{"formula": "Ca3Ag9In2", "sg": "Immm", "xc": "r2SCAN meta-GGA", "small-sphere absorption in water over the 400–700 nm range [μm²/μm³]": 28, "small-sphere absorption in water over the 700–1350 nm range [μm²/μm³]": 2.8}
{"formula": "KCaF₃ (potassium calcium fluoride)", "sg": "Pm3̄m", "xc": "r2SCAN meta-GGA", "n(K 3p) per atom summed over filled states": 6.0, "normalized first moment of the occupied K 3p projected density of states about the VBM [eV]": -10.19, "n(F 2p) per atom summed over filled states": 5.8, "normalized first moment of the occupied F 2p projected density of states about the VBM [eV]": -0.72}
{"formula": "intermetallic CaY₁₂Co₆", "sg": "Im3̄", "xc": "r2SCAN meta-GGA", "density of states at the Fermi level [per eV per atom]": 0.66}
{"formula": "BCdF₅", "sg": "C2/c", "xc": "r2SCAN+SOC", "spin-orbit-induced spin splitting in the valence band [meV]": 0.00, "linear-in-k valence-band spin-splitting parameter [eV Å]": 0.00, "spin splitting of the conduction band [meV]": 0.00, "CB spin-splitting coefficient α [eV Å]": 0.00}
{"formula": "N₄OY₅", "sg": "Immm", "xc": "r2SCAN meta-GGA", "shear modulus μ [GPa]": 123, "Young's modulus [GPa]": 296, "Poisson's ratio": 0.21, "volumetric mass density [g/cm^3]": 5.93, "modulus of hydrostatic compression [GPa]": 168, "elastic anisotropy index Aᵁ": 0.00}
{"formula": "Y₃AuGe₃ (yttrium gold germanide)", "sg": "C2/m", "xc": "r2SCAN meta-GGA", "calculated E_gap [eV]": 0.00}
{"formula": "MgNiSn", "sg": "Pnma", "xc": "r2SCAN meta-GGA", "λ at the reflectance dip [nm]": 510, "reflectivity at the bottom of the spectral dip [%]": 38}
{"formula": "CoAuGe₂ (cobalt gold germanide)", "sg": "R3̄m", "xc": "r2SCAN meta-GGA", "magnitude of e²qQ/h at the Ge site [MHz]": 80.1, "highest pure quadrupole resonance frequency of germanium [MHz]": 13.4}
{"formula": "Ti3Ni4Bi4", "sg": "I-42m", "xc": "r2SCAN meta-GGA", "average volume of titanium atoms by Bader partitioning [Å^3]": 11.5, "average volume of nickel atoms by Bader partitioning [Å^3]": 16.7, "average volume of bismuth atoms by Bader partitioning [Å^3]": 28.6}
{"formula": "intermetallic Sc₄Ru₃Sn", "sg": "R3̄m", "xc": "r2SCAN meta-GGA", "E_f [eV per atom]": -0.64}
{"formula": "RbSnICl2", "sg": "P21/m", "xc": "r2SCAN+SOC", "spin-orbit-induced spin splitting in the valence band [meV]": 0.00, "linear-in-k valence-band spin-splitting parameter [eV Å]": 0.00, "spin splitting of the conduction band [meV]": 0.00, "CB spin-splitting coefficient α [eV Å]": 0.00}
{"formula": "intermetallic HfIn", "sg": "C2/m", "xc": "r2SCAN meta-GGA", "absorptive part ε_2 of the interband dielectric function averaged from 800 to 2500 nm": 34}
{"formula": "NiCu5Au4", "sg": "P4/mmm", "xc": "r2SCAN meta-GGA", "nearest-neighbour bond length d(Ni–Cu) [Å]": 2.44, "nearest-neighbour bond length d(Cu–Au) [Å]": 2.69}
{"formula": "Sc4Pt2CuZn", "sg": "R-3m", "xc": "r2SCAN meta-GGA", "reflectivity at 450 nm [%]": 25, "reflectivity at 550 nm [%]": 30, "reflectivity at 633 nm [%]": 49, "reflectivity at 650 nm [%]": 53}
{"formula": "Cs₄Ag₃F₁₀ (cesium silver fluoride)", "sg": "I4/mmm", "xc": "r2SCAN meta-GGA", "net magnetization [T]": 0.039, "spin polarisation at the Fermi level [%]": -8}
{"formula": "LuO₆SbSn", "sg": "P312", "xc": "r2SCAN meta-GGA", "average QTAIM charge of Lu [e]": 2.32, "average QTAIM charge of Sn [e]": 2.57, "average QTAIM charge of Sb [e]": 3.06, "average QTAIM charge of O [e]": -1.32}
{"formula": "LiTl₂CuTe₂ (lithium thallium copper telluride)", "sg": "Ibam", "xc": "r2SCAN+rVV10", "energy separation between the two highest valence bands [eV]": 0.16}
{"formula": "IInTe", "sg": "P2₁/c", "xc": "r2SCAN shifted to the HSE06 gap+SOC", "calculated absorption onset relative to the band gap [eV]": 0.14, "threshold energy for direct absorption of 10 per micrometer [eV]": 2.68, "direct-transition absorption coefficient α(589 nm) [per μm]": 0.00, "ideal solar cell efficiency for a 0.5 μm thick absorber with direct absorption only [%]": 16.5}
{"formula": "B₂Fe₅SiTi₂", "sg": "P4/mbm", "xc": "r2SCAN meta-GGA", "E_f [eV per atom]": -0.39}
{"formula": "EuCr₂B₆ (europium chromium boride)", "sg": "Immm", "xc": "r2SCAN meta-GGA", "average QTAIM charge of Eu [e]": 1.35, "average QTAIM charge of Cr [e]": 0.96, "average QTAIM charge of B [e]": -0.54}
{"formula": "Na₂Li₂PtO₄ (sodium lithium platinum oxide)", "sg": "C2/m", "xc": "r2SCAN meta-GGA", "conduction-band density-of-states effective mass [m0]": 3.6, "effective conduction band density of states (300 K) [cm⁻³]": 1.7e+20, "splitting between the lowest and second-lowest conduction bands [eV]": 1.03, "hole effective mass [m0]": 2.6, "effective hole mass for density of states calculations [m0]": 2.9, "effective DOS N_v (T = 300 K) [cm⁻³]": 1.2e+20}
{"formula": "C₁₇H₁₄ClNO₅", "sg": "P1̄", "xc": "r2SCAN+rVV10", "energy separation between the two highest valence bands [eV]": 0.12}
{"formula": "Co₂PaUO₈ (cobalt protactinium uranium oxide)", "sg": "I4̄m2", "xc": "HSE06 hybrid DFT", "calculated E_gap [eV]": 2.09}
{"formula": "CoMn(PO4)2", "sg": "P21/m", "xc": "HSE06 hybrid DFT", "calculated E_gap [eV]": 2.23}